Simulation summary

At the rev-vdW-DF2 level, CN on the mixed aluminum/nickel-terminated NiAl (110) surface shows a d_min(C–Al), adsorbate C to surface Al of 1.99 Å, a d_min(C–Ni), adsorbate C to surface Ni of 2.08 Å, a d_min(N–Al), adsorbate N to surface Al of 1.97 Å, a d_min(N–Ni), adsorbate N to surface Ni of 2.24 Å and a length of the C–N bond in the adsorbed state of 1.24 Å.
According to DFT-PBEsol, H solute at the Σ7(321)[-111] STGB of fcc Rh (1 solute atom per 0.81 nm²) (remark: only its sign in r2SCAN was checked against measurements) has a free-surface minus interface segregation energy per solute atom (Rice-Wang, negative = embrittling), with the solute at its as-cleaved surface site of -0.47 eV.
At the LDA on PBEsol geometries level, antisite disorder in CuAl (space group C2/m) (long-range order parameter 0.50, where 1 is ordered and 0 random) (remark: not fully relaxed) shows a density of states at the Fermi level of 0.26 states/(eV atom) and a total energy per atom referenced to the perfect lattice of 0.133 eV atom⁻¹.
At the r²SCAN ΔSCF on r²SCAN+rVV10 geometries level, a Cl atom (in Cl2Si; bonded to Si, and to Ru of the surface) of reacted SiCl4 (split into Cl2Si (on Ru) and 2 × Cl (on Al and Ru)) on bare RuAl(110) surface (1.00 nm⁻² coverage) (remark: its lab check passed, but had no case like this; other products may be lower) shows a Cl 2p3/2 binding energy (referenced to the Fermi level, calibrated to one measured line) of 199.27 eV.
According to LAK on r²SCAN geometries, an O atom (neighbours Ga at 2.02 Å (which has 6 O), In at 2.14 Å (4 O), In at 2.27 Å (5 O), In at 2.32 Å (4 O); 2.91 Å from the defect) at an O vacancy (charge +1; the missing O was bonded to 4 In; nearest metals In at 1.9 Å, In at 2.3 Å, In at 2.5 Å, In at 2.7 Å and In at 3.6 Å) in amorphous multicomponent oxide with In, Ga and Zn cations in a mole ratio of 2:1:1 (remark: not checked against measurements; a learned potential made the glass; this form is never the stable one in HSE06) has an A_iso(¹⁷O) of -38.5 MHz, a ¹⁷O hyperfine principal value (smallest in magnitude) of -30.2 MHz, a principal ¹⁷O hyperfine coupling constant of intermediate magnitude of -30.3 MHz and a principal ¹⁷O hyperfine coupling constant of largest magnitude of -55.0 MHz.
At the DFT-r2SCAN level, an O atom (of a hydroxyl; neighbours In at 2.14 Å (which has 6 O), In at 2.17 Å (6 O), In at 2.20 Å (5 O); H at 1.044 Å; 1.04 Å from the defect) at interstitial H (charge +1; as a hydroxyl; nearest metals In at 2.5 Å, In at 2.6 Å, In at 2.7 Å, In at 2.7 Å and In at 2.7 Å) in In2O3 in the amorphous phase (remark: such values missed their lab check; a learned potential made the glass; the sign means little, as η is near 1) shows a ¹⁷O quadrupolar coupling constant C_Q of -2.82 MHz and a quadrupolar asymmetry parameter ηQ of 0.98.
According to ωB97M-V/SMD//B3LYP-D4, the first transition state in the aqueous cleavage of the Si-N bond of Si(OH)3-N(SiH3)2 (a cluster model of silicon nitride) by F⁻ (3 further explicit waters, etchant at 1 mol/L, associative path; at this point: Si-F forms) has a Si-N Wiberg bond order (bond to the leaving group) of 0.70, a charge of the central Si in Knizia's intrinsic atomic orbital scheme of 1.85 e, a net atomic charge of the leaving N from IAO population analysis of -1.34 e and a WBI of the forming Si–F bond of 0.23.
At the ωB97X-D3(BJ) level, gaseous BMe3(OH2) (name: aquatrimethylboron) shows an energy of zero-point vibrations of 3.802 eV.
According to r²SCAN+rVV10, a full inhibitor layer of CF3COOH (bound by CF3COOH + OH* → C2O2F3* + H2O) on amorphous SiO2 with 4.1×10¹⁴ OH/cm² (surface cell area 1.45 nm², 3.4 molecules nm⁻²) (remark: this method missed its lab check on layers' densities and losses; one patch of a glass that a learned potential made; the slab has a lower form) has an average energy change of the reaction per molecule of 0.11 eV and a reaction energy for reinstating the most weakly bound molecule in the layer of 0.25 eV.
At the HSE06 on r²SCAN+rVV10 geometries level, substitutional N_O defect at the (010) 180° domain wall of Pca2_1 Hf0.5Zr0.5O2 (with the tetragonal pattern kept and the polar layers in register, cations ordered in planes that alternate along c, at -2% biaxial strain across the polar axis, charge -1, defect at (0.25, 0.75, 0.25) of the non-polar parent's cell, 3-fold O site, one defect per 53 Å² of wall) (remark: not checked against measurements; the periodic cell distorts the wall's potential step; a lower state, in which the wall leaves or distant rows reverse, isn't counted; uncorrected for its images' field, which can attract the wall) shows a defect–domain-wall binding energy (positive = attractive) of 0.473 eV.
At the r²SCAN+rVV10 level, rock salt-type GaN:Sc (66.7% of cations) (fully relaxed, single Sc32Ga16N48 SQS) (remark: this method missed its lab check) shows a relative energy with respect to the wurtzite phase of -43.1 meV per formula unit.
At the HSE06 on r²SCAN geometries level, an O atom (bonded to 1 In, 1 Ga and 2 Zn; 2.78 Å from the defect) at an O vacancy (charge 0; the missing O was bonded to 1 In, 1 Ga and 1 Zn; nearest metals In at 1.1 Å, Zn at 1.8 Å, Ga at 2.9 Å, Zn at 3.1 Å and Zn at 3.3 Å) in amorphous multicomponent oxide with In, Ga and Zn cations in a mole ratio of 1:1:4 (remark: such values missed their lab check; a learned potential made the glass) shows a ¹⁷O quadrupolar coupling constant C_Q of -2.24 MHz.
According to DFT-HSE06, the H interstitial (H_i) in α-aluminium oxide (space group R-3c) (μ_tot(q = +1) = 0 μB, μ_tot(q = 0) = 1 μB) (remark: one charge is never the lowest (negative U)) has a mass-weighted structural difference ΔQ = (Σ mi ΔR_i²)^½ between charge states +1 and 0 of 2.19 amu^½ Å and a largest single-atom relaxation between charge states +1 and 0 of 1.00 Å.
According to DFT-r2SCAN, a N–Fe defect pair (N_i–Fe_Ga) in gallium mononitride (charge -1, Cs symmetry, local vibrational mode: the 3rd highest of 3, in a phonon gap) (remark: its lab check passed, but had no case like this) has a harmonic frequency ω of 468 1/cm, a harmonic frequency ω with nitrogen-15 substituted for the defect's nitrogen-14 atom of 461 1/cm and a harmonic frequency with ¹⁵N substituted for ¹⁴N at an N site 1.40 Å from the defect N atom of 463 1/cm.
At the r²SCAN+rVV10//rev-vdW-DF2 level, cyclo[CH(CH2CH3)CH2CH2CH2CH2] adsorbed on Al/Co-terminated CoAl(110) (remark: the same calculation in rev-vdW-DF2 missed its lab check; the slab's lower magnetic state isn't used) shows an adsorption energy (negative values indicate binding) of -0.85 eV and a ΔE_form (ref. CH4(g) and H2(g)) of 4.42 eV.
At the scalar-relativistic r²SCAN level, the Al–Si pair (neutral atoms, isolated) (lowest-lying electronic state obtained) shows a HOMO eigenvalue at an interatomic distance of 1.5 Å of -5.55 eV, a HOMO eigenvalue at an interatomic distance of 1.6 Å of -5.29 eV, a HOMO eigenvalue at an interatomic distance of 1.8 Å of -4.88 eV, a HOMO eigenvalue at an interatomic distance of 2 Å of -4.83 eV and a HOMO eigenvalue at an interatomic distance of 2.2 Å of -4.98 eV.
At the DFT-r2SCAN level, a Zn atom (bonded to 4 O at 1.89 to 2.04 Å) in amorphous multicomponent oxide with In, Ga and Zn cations in a mole ratio of 10:1:1 (no defects, quench #4) (remark: such values missed their lab check; a learned potential made the glass) shows a ⁶⁷Zn C_Q of -18.8 MHz and a quadrupolar asymmetry parameter ηQ of 0.66.
At the DFT-HSE06 level, a vacancy–C defect pair (VAl–CN) in aluminium nitride (global-minimum configuration found for each charge state) (remark: the pair may not be bound; not checked against measurements) shows a V_rel (q = -3, EF = VBM) of 9.7 Å^3, a relaxation volume for q = -3, EF at the CBM of -11.2 Å^3, a linear strain dependence of the formation energy under in-plane biaxial tension on (001), defect charge -3, Fermi level pinned at the valence band edge of -555 meV/%, a strain derivative of the defect formation energy for uniaxial stress along [100] (tensile strain positive), charge state -3, EF at the VBM, minimum over defect orientations of -229 meV/% and a formation energy change per unit tensile strain under [100] uniaxial stress, highest value over orientations, q = -3, EF at the valence band maximum of -181 meV/%.
At the ωB97M-V/SMD//B3LYP-D4 level, the aqueous cleavage of the Si-O bond of Si(C3H7)(OH)2-OSiH3 (a cluster model of a low-k film or a silane's monolayer) by water (associative pathway in pure water, 3 extra explicit H2O) (remark: this method missed its lab check) shows a largest free energy barrier at 25 °C measured from the reactants or any preceding minimum of 114.6 kJ mol⁻¹ and a per-bond log10 TST rate (rate in s⁻¹) in water alone at T = 25 °C of -7.3.
At the r²SCAN + spin-orbit coupling level, TaSn2 (space group Fddd) (relaxed using the r2SCAN functional, a the shortest axis and c the longest) shows a vF (Fermi-surface average) of 4.74 ×10⁵ m/s.
According to DFT-r2SCAN, an O atom (bonded to 1 In, 1 Ga and 1 Zn; 3.12 Å from the defect) at an O vacancy holding one H (charge -1; as H on metal; the missing O was bonded to 1 In and 3 Zn; nearest metals Zn at 1.7 Å, In at 2.0 Å, Zn at 2.3 Å, Zn at 3.1 Å and Zn at 3.2 Å) in amorphous InGaZnO4 of low density (4.75 g/cm³) (remark: not checked against measurements; a learned potential made the glass; it may ionize in a larger cell; metals trap two of the electrons, and in HSE06 such forms are almost never as stable as charge +1; without the cell's charged background, about 0.2 eV higher per unit of positive charge; with the core hole its sign may differ) has an O 1s binding energy shift in the initial-state approximation, relative to the O mean in the pristine film of 0.18 eV and an initial-state ΔBE(O 1s) vs. the same atom without the defect of 0.07 eV.
At the LAK on r²SCAN geometries level, a Ga atom (bonded to 4 O; 3.35 Å from the defect) at an O vacancy holding one H (charge -1; as H on metal; the missing O was bonded to 1 In and 2 Ga; nearest metals Ga at 1.5 Å, In at 1.6 Å, Ga at 2.3 Å, Ga at 3.3 Å and Zn at 3.6 Å) in amorphous multicomponent oxide with In, Ga and Zn cations in a mole ratio of 1:4:1 (remark: such values missed their lab check; a learned potential made the glass; metals trap two of the electrons, and in HSE06 such forms are almost never as stable as charge +1; the sign means little, as η is near 1) shows a ⁷¹Ga NMR quadrupolar coupling parameter C_Q of 14.3 MHz.
According to r²SCAN + Boltzmann transport with a constant mean free path, MoBe12 (space group I4/mmm) (r2SCAN structure) (remark: not checked against measurements) has an orbital magnetoresistance with the field perpendicular to the current (three-axis average, field × mean free path = 100 T nm) of 2.9 %, an orbital magnetoresistance with the field perpendicular to the current (three-axis average, field × mean free path = 1000 T nm) of 71 %, a longitudinal Lorentz-force magnetoresistance Δρ/ρ0 (three-axis mean, B × mean free path = 100 T nm) of 1.2 % and a longitudinal Lorentz-force magnetoresistance Δρ/ρ0 (three-axis mean, B × mean free path = 1000 T nm) of 17 %.
According to HSE06 on r²SCAN geometries, a Zn atom (bonded to 4 O; 2.65 Å from the defect) at interstitial H (charge +1; as a hydroxyl; nearest metals Zn at 2.4 Å, Zn at 2.5 Å, Zn at 2.5 Å, Zn at 2.6 Å and Zn at 2.7 Å) in amorphous In-Zn oxide (In:Zn = 1:5) (remark: such values missed their lab check; a learned potential made the glass; includes a lasting rearrangement of the glass) has a ⁶⁷Zn C_Q of 29.6 MHz.
According to DFT-r2SCAN, an In atom (bonded to 6 O; 3.96 Å from the defect) at an O vacancy holding one H (charge +1; as H on metal; the missing O was bonded to 3 In and 1 Zn; nearest metals Zn at 1.8 Å, In at 2.2 Å, In at 2.3 Å, In at 2.5 Å and In at 3.6 Å) in amorphous multicomponent oxide with In, Ga and Zn cations in a mole ratio of 5:1:3 (remark: not checked against measurements; a learned potential made the glass; without the cell's charged background, about 0.2 eV higher per unit of positive charge; with the core hole its sign may differ) has an In 1s binding energy shift in the initial-state approximation, relative to the In mean in the pristine film of 0.40 eV and an initial-state ΔBE(In 1s) vs. the same atom without the defect of 0.38 eV.
At the scalar-relativistic MP2 level, the N–Si pair (neutral atoms, isolated) (head-on approach along the lowest potential curve found, at the stated c.m. energy) (remark: not checked against measurements; the basis may hold a barely bound electron too tightly) shows a minimum internuclear distance at a collision energy of 3000 eV of 0.1747 Å.
According to harmonic transition-state theory on RPBE//rev-vdW-DF2, MoO2Cl2* → MoOCl2* + O* on Mo(110) precovered with 10.7 H/nm² (slab cell with a surface area of 1.12 nm²) (remark: the layer rearranges into a higher form than its reference, and a lower one may exist; may be too fast, as any rise to the separated fragments isn't counted) has a log10 of the reactive uptake coefficient at 300 °C, excluding site blocking by the layer of 0.0.
At the DFT-PBEsol level, tin at the coincidence-lattice interface of molybdenum (110) with the (0001) face of β-phase Si3N4 (A = 1.05 nm² per solute, coincidence lattice of 15:2 surface meshes, azimuthal rotation 19.5°, Si3N4 strained by 3.6% and 1.5%) (remark: the same calculation in r2SCAN missed its lab check; an idealized interface, with no sites tried inside the Si3N4; the fracture surfaces are metastable; includes a transfer of charge that parted faces wouldn't have) shows a free-surface minus interface segregation energy per solute atom (Rice-Wang, negative = embrittling), with the solute on the Si3N4 fracture surface of -0.33 eV.
At the r²SCAN + Boltzmann transport with a constant mean free path level, β1-NiZn (space group P4/mmm) (r2SCAN structure) (remark: not checked against measurements) shows an orbital magnetoresistance with the field perpendicular to the current (three-axis average, field × mean free path = 100 T nm) of 0.46 %, an orbital magnetoresistance with the field perpendicular to the current (three-axis average, field × mean free path = 1000 T nm) of 15 %, a longitudinal Lorentz-force magnetoresistance Δρ/ρ0 (three-axis mean, B × mean free path = 100 T nm) of 0.084 % and a longitudinal Lorentz-force magnetoresistance Δρ/ρ0 (three-axis mean, B × mean free path = 1000 T nm) of 2.0 %.
According to rev-vdW-DF2, a monolayer of WS2 atop a polar Ga2S3 monolayer isostructural with α-In2Se3 (WS2 (2×2) rotated 30° on the six-coordinate face of the polar monolayer (√3×√3), the latter strained to match and polarized away from the interface) (remark: not checked against measurements) has an Eb of 16.03 meV Å⁻², an interlayer gap Δz between the interfacial atomic planes of 3.320 Å and an electrostatic potential step ΔV (upper minus lower vacuum) of -1.339 V.
According to RPBE//r²SCAN+rVV10, the reaction H(surface) + HI(g) → I(surface) + H2(g) on Si(111), H-capped at every top Si atom, with I in place of 5.2 H per nm² (1.15 nm² slab cell) (remark: r2SCAN+rVV10 missed its lab check on metals) has a ΔEr averaged over coverage from 0 to this value of -0.42 eV and a mean ΔE_rxn from 2.6 nm⁻² up to this coverage of -0.18 eV.
At the CCSD(T)//ωB97X-D3(BJ) level, gaseous TiClI (name: chloroiodotitanium) (remark: not checked against measurements; a ground state's spin is unsure; probably a little low, as the bonds to iodine come out too short) shows an anion vertical electron detachment energy (VEDE) of 1.52 eV.